Formula, Space group, System, Method, Result
VPtS₂Se₂, No. 12, "2D sheet, 2-layer", HSE06+D3(BJ), calculated electronic band gap 0.00 eV
CaMg₆Y, No. 123, "neutral Y_{Ca}, 32-atom supercell", HSE06, average DOS within approximately ±0.4 eV of the Fermi level 0.586 states/eV per atom
Fe₇Co₅Ni₂, No. 123, -, PET-OMat-S (machine-learned potential), formation enthalpy -0.02 eV atom⁻¹
LaPt₂Ge, No. 63, -, PBEsol, volume 20.1 Å³ per atom